DFT results

Within r2SCAN+rVV10, hexagonal Ce5Sb3 (P63/mcm, No. 193) is found to have a resistivity × MFP, worst axis of 64.7 ×10⁻¹⁶ Ω m² and a degree of transport spin polarisation of 15 %.